At the DFT-r2SCAN level, monoclinic Zr36B18N18Cl in Cm (no spin) shows a theoretical density of 6.59 g/cc, an atomization energy per atom of 6.83 eV per atom and a density of states at the Fermi energy of 0.292 per eV per atom.